Computed values

Compound	Symmetry	System	Method	Remark	Result
hydroxylated (101) face of α-cristobalite SiO2 with 4.9 OH nm⁻² present as single silanols	-	cell's unreacted O-H bonds (5, held in place) around the step O-H* + RuCp2 → O-Ru(C5H5)* + CpH, 1.6 nm² cell	PBEsol Born charges	not checked against measurements; rough, from few k-points	sum of the infrared intensities of their stretching vibrations before the step, for light polarized along the surface normal 34 km/mol
a-In–Ga–Zn–O with cation ratio In:Ga:Zn = 2:2:1	-	O atom (bonded to 3 In and 1 Ga; 3.60 Å from the defect) at interstitial H (charge -1; as a hydroxyl; nearest metals Zn at 2.4 Å, In at 2.7 Å, In at 2.8 Å, Ga at 2.9 Å and In at 3.1 Å)	r²SCAN	such values missed their lab check; a learned potential made the glass; metals trap two of the electrons, and in HSE06 such forms are almost never as stable as charge +1	¹⁷O quadrupole coupling constant (C_Q) -2.82 MHz; EFG asymmetry parameter η 0.80
the aqueous cleavage of the Si-C bond of Si(OH)3-C(SiH3)3 (a cluster model of SiC or SiCO) by acid hydrolysis with H3O⁺	-	3 further explicit waters, etchant at 1 mol/L, associative path	ωB97M-V/C-PCM//B3LYP-D4	this method missed its lab check; probably too high, as the hydronium must stay beside the bond	Δ‡G at 25 °C (greatest increase from the reactants or any preceding local minimum) 197.2 kJ mol⁻¹; log10 of the Eyring rate constant per bond (s⁻¹) at 25 °C and 1 M etchant -21.8
OH-terminated amorphous TiO2 (4.1 OH nm⁻²)	-	tetrakis(dimethylamido)hafnium adsorbed on a full inhibitor layer of butylphosphonic acid (bound by BuPO3H2 + OH* → PC4H10O3* + H2O; 3.4 per nm²), less one molecule per cell,, 1.46 nm² cell, gas at 10 Pa	transition-state theory on HSE06-D3(BJ)//r²SCAN+rVV10	not checked against measurements; a better pose may have been missed; one patch of a glass that a learned potential made; the adsorbed precursor has a lower state, perhaps behind a barrier; the reference layer relaxed to a lower form; with estimated vibrations	log10 θeq of the intact molecule at 250 °C, neglecting reactions -12.9
WO3	P2_1/c	Sn-on-W substitution	r²SCAN	-	number of unpaired electrons per defect of charge +2 0.0; number of unpaired electrons per defect of charge +1 1; number of unpaired electrons per defect of charge 0 0.0; number of unpaired electrons per defect of charge -2 0.0
AlN (wurtzite), Mg content 12.5% and Si content 12.5% of cation sites	-	stress-free, one quasi-random Al36Mg6Si6N48 cell, single domain	r²SCAN	not checked against measurements	elastic stiffness C11 379 GPa; elastic stiffness C12 131 GPa; elastic stiffness C13 103 GPa; elastic stiffness C33 352 GPa; elastic stiffness C44 116 GPa
gas-phase ion-pair formation e⁻ + AsH2(OtBu) → AsH(OtBu)⁺ + H⁻ + e⁻	-	-	PBE0-D3(BJ)//ωB97X-D3(BJ)	not checked against measurements	0 K thermochemical threshold energy 9.78 eV
hydroxylated α-Al2O3(0001) surface (15.3 bridging OH nm⁻²)	-	reaction (O)2AlCl* + H2O → (O)2Al(OH)* + HCl (co-reactant's ligand exchange; following O-H* + AlCl3 → O-AlCl2* + HCl and then O-H* + O-AlCl2* → (O)2AlCl* + HCl; the grafted Al is bonded to two O and one OH of the surface), 1.37 nm² cell	rev-vdW-DF2//r²SCAN+rVV10	r2SCAN+rVV10 missed its lab check on barriers; the saddle may be that of another motion	transition-state energy relative to the adsorbed state 0.53 eV; energy of the transition state above the separated reactants -0.10 eV; reverse activation energy from an intermediate 0.28 eV; overall barrier height, largest energy difference between any state and a later, higher one, counting desorption 1.13 eV
gas-phase reaction Y(NEt2)3 → Y(NHEt)(NEt2)2 + C2H4	-	-	PBE0-D3(BJ)	not checked against measurements	ΔH(298 K) of reaction 100.7 kJ mol⁻¹; reaction entropy ΔSr (298 K, 1 bar) 199 J/(mol K)
gas-phase dissociative ionization e⁻ + B(vinyl)2 → B(vinyl)⁺ + C2H3 + 2 e⁻	-	-	ωB97M-V//ωB97X-D3(BJ)	not checked against measurements	0 K thermochemical threshold energy 12.57 eV
bare Ta(110)	-	ordered monolayer of the thiol C6H6S (R-SH → RS* + ½ H2, R = phenyl)	BEEF-vdW on rev-vdW-DF2 geometries	this kind of calculation missed its lab check; at one density or more, a packing with broken molecules is lower, so the layer may not last	packing density with the lowest energy per molecule among 3.72, 4.35 and 5.21 4.35 molecules/nm²
single Co atom on suspended graphene with a hexavacancy (one C6 ring missing) whose 6 rim atoms are each saturated with one F	-	-	HSE06+rVV10 on r²SCAN+rVV10 geometries	the same calculation in r2SCAN+rVV10 missed its lab check; a lower state that displaces an atom of the sheet isn't counted	binding strength at the deepest site, measured from the isolated atom (positive if bound) 0.38 eV; lowest-energy-site energy with respect to an adatom on the pristine monolayer -0.11 eV